Simulation summary

Task: estimate the r2SCAN result for Au7Ga2 (P-62m).
Answer: optical reflectivity R at 450 nm 63 %, optical reflectivity R at 550 nm 69 %, optical reflectivity R at 633 nm 72 % and optical reflectivity R at 650 nm 73 %

Q: What does r2SCAN give for TiNb2V2B6 (Cmmm)?
A: The optical reflectivity R at 450 nm is 47 %, the optical reflectivity R at 550 nm is 49 %, the optical reflectivity R at 633 nm is 52 % and the optical reflectivity R at 650 nm is 53 %.

Q: What does r2SCAN give for La4MgAg (P4/mmm)?
A: The optical reflectivity R at 450 nm is 60 %, the optical reflectivity R at 550 nm is 65 %, the optical reflectivity R at 633 nm is 64 % and the optical reflectivity R at 650 nm is 64 %.

Q: What does r2SCAN give for SrCa2Pd6Pt3 (R-3m)?
A: The optical reflectivity R at 450 nm is 54 %, the optical reflectivity R at 550 nm is 60 %, the optical reflectivity R at 633 nm is 62 % and the optical reflectivity R at 650 nm is 62 %.

Task: estimate the r2SCAN result for Sc5Pd2Pt5 (C2/m).
Answer: optical reflectivity R at 450 nm 37 %, optical reflectivity R at 550 nm 50 %, optical reflectivity R at 633 nm 58 % and optical reflectivity R at 650 nm 59 %

Q: What does r2SCAN give for LaNi5Sn2 (Immm)?
A: The optical reflectivity R at 450 nm is 45 %, the optical reflectivity R at 550 nm is 49 %, the optical reflectivity R at 633 nm is 55 % and the optical reflectivity R at 650 nm is 57 %.

Task: estimate the r2SCAN result for LaCrMnC2 (I-4m2).
Answer: optical reflectivity R at 450 nm 41 %, optical reflectivity R at 550 nm 49 %, optical reflectivity R at 633 nm 51 % and optical reflectivity R at 650 nm 52 %

Q: What does r2SCAN give for Ta4AlC2 (Cmcm)?
A: The optical reflectivity R at 450 nm is 47 %, the optical reflectivity R at 550 nm is 52 %, the optical reflectivity R at 633 nm is 53 % and the optical reflectivity R at 650 nm is 53 %.

Task: estimate the r2SCAN+rVV10 result for YB (R-3m).
Answer: optical reflectivity R at 450 nm 29 %, optical reflectivity R at 550 nm 40 %, optical reflectivity R at 633 nm 48 % and optical reflectivity R at 650 nm 49 %

Task: estimate the r2SCAN result for ScPt2Sn (Cmcm).
Answer: optical reflectivity R at 450 nm 43 %, optical reflectivity R at 550 nm 50 %, optical reflectivity R at 633 nm 48 % and optical reflectivity R at 650 nm 49 %

Task: estimate the r2SCAN result for La3RuC3 (Cmcm).
Answer: optical reflectivity R at 450 nm 46 %, optical reflectivity R at 550 nm 42 %, optical reflectivity R at 633 nm 37 % and optical reflectivity R at 650 nm 37 %

Q: What does r2SCAN+rVV10 give for CoRuSe2 (P-4m2)?
A: The optical reflectivity R at 450 nm is 42 %, the optical reflectivity R at 550 nm is 49 %, the optical reflectivity R at 633 nm is 47 % and the optical reflectivity R at 650 nm is 48 %.

Task: estimate the r2SCAN result for YIrBi (P-62m).
Answer: optical reflectivity R at 450 nm 49 %, optical reflectivity R at 550 nm 40 %, optical reflectivity R at 633 nm 42 % and optical reflectivity R at 650 nm 42 %

Q: What does r2SCAN give for UHO (F-43m)?
A: The optical reflectivity R at 450 nm is 19 %, the optical reflectivity R at 550 nm is 27 %, the optical reflectivity R at 633 nm is 22 % and the optical reflectivity R at 650 nm is 24 %.

Task: estimate the r2SCAN+rVV10 result for BaSnAsO (P6_3mc).
Answer: optical reflectivity R at 450 nm 28 %, optical reflectivity R at 550 nm 33 %, optical reflectivity R at 633 nm 30 % and optical reflectivity R at 650 nm 29 %

Q: What does r2SCAN give for Ag6InO8Cl (Fm-3m)?
A: The optical reflectivity R at 450 nm is 41 %, the optical reflectivity R at 550 nm is 35 %, the optical reflectivity R at 633 nm is 23 % and the optical reflectivity R at 650 nm is 20 %.

Q: What does r2SCAN give for Sc10Sn4N3 (I4/mmm)?
A: The optical reflectivity R at 450 nm is 38 %, the optical reflectivity R at 550 nm is 40 %, the optical reflectivity R at 633 nm is 43 % and the optical reflectivity R at 650 nm is 43 %.

Q: What does r2SCAN give for CaIrInSn (C2/m)?
A: The optical reflectivity R at 450 nm is 44 %, the optical reflectivity R at 550 nm is 46 %, the optical reflectivity R at 633 nm is 50 % and the optical reflectivity R at 650 nm is 52 %.

Task: estimate the r2SCAN result for ScCoGe3 (Cmmm).
Answer: optical reflectivity R at 450 nm 48 %, optical reflectivity R at 550 nm 51 %, optical reflectivity R at 633 nm 49 % and optical reflectivity R at 650 nm 49 %

Q: What does r2SCAN give for Y3Os8B6 (Fmmm)?
A: The optical reflectivity R at 450 nm is 42 %, the optical reflectivity R at 550 nm is 52 %, the optical reflectivity R at 633 nm is 60 % and the optical reflectivity R at 650 nm is 60 %.

Q: What does r2SCAN give for La2PdPt4As3 (P-4m2)?
A: The optical reflectivity R at 450 nm is 43 %, the optical reflectivity R at 550 nm is 47 %, the optical reflectivity R at 633 nm is 47 % and the optical reflectivity R at 650 nm is 48 %.

Task: estimate the r2SCAN result for YHfRhIr (F-43m).
Answer: optical reflectivity R at 450 nm 32 %, optical reflectivity R at 550 nm 40 %, optical reflectivity R at 633 nm 55 % and optical reflectivity R at 650 nm 58 %

Task: estimate the r2SCAN result for Y2PdCu3 (Fmmm).
Answer: optical reflectivity R at 450 nm 47 %, optical reflectivity R at 550 nm 48 %, optical reflectivity R at 633 nm 68 % and optical reflectivity R at 650 nm 70 %

Task: estimate the r2SCAN result for TaNb2Pd8 (C2/m).
Answer: optical reflectivity R at 450 nm 54 %, optical reflectivity R at 550 nm 55 %, optical reflectivity R at 633 nm 55 % and optical reflectivity R at 650 nm 54 %

Task: estimate the r2SCAN+rVV10 result for Ca2RhSb2 (C2/m).
Answer: optical reflectivity R at 450 nm 37 %, optical reflectivity R at 550 nm 40 %, optical reflectivity R at 633 nm 38 % and optical reflectivity R at 650 nm 38 %

Q: What does r2SCAN give for Ca3Cu4Si4 (Immm)?
A: The optical reflectivity R at 450 nm is 44 %, the optical reflectivity R at 550 nm is 47 %, the optical reflectivity R at 633 nm is 51 % and the optical reflectivity R at 650 nm is 51 %.

Q: What does r2SCAN give for HfCo2Ga5 (I4/mmm)?
A: The optical reflectivity R at 450 nm is 47 %, the optical reflectivity R at 550 nm is 50 %, the optical reflectivity R at 633 nm is 50 % and the optical reflectivity R at 650 nm is 50 %.

Task: estimate the r2SCAN result for YRhAl2 (Cmcm).
Answer: optical reflectivity R at 450 nm 47 %, optical reflectivity R at 550 nm 53 %, optical reflectivity R at 633 nm 58 % and optical reflectivity R at 650 nm 59 %

Task: estimate the r2SCAN result for ScRuPdIn (F-43m).
Answer: optical reflectivity R at 450 nm 46 %, optical reflectivity R at 550 nm 48 %, optical reflectivity R at 633 nm 46 % and optical reflectivity R at 650 nm 48 %

Q: What does r2SCAN give for BiSc4TeSe2 (P2/m)?
A: The optical reflectivity R at 450 nm is 36 %, the optical reflectivity R at 550 nm is 33 %, the optical reflectivity R at 633 nm is 35 % and the optical reflectivity R at 650 nm is 36 %.

Q: What does r2SCAN give for Sc3MgPd2 (P4/mmm)?
A: The optical reflectivity R at 450 nm is 33 %, the optical reflectivity R at 550 nm is 48 %, the optical reflectivity R at 633 nm is 56 % and the optical reflectivity R at 650 nm is 56 %.

Q: What does r2SCAN give for CaNi5Si2 (Immm)?
A: The optical reflectivity R at 450 nm is 53 %, the optical reflectivity R at 550 nm is 60 %, the optical reflectivity R at 633 nm is 63 % and the optical reflectivity R at 650 nm is 63 %.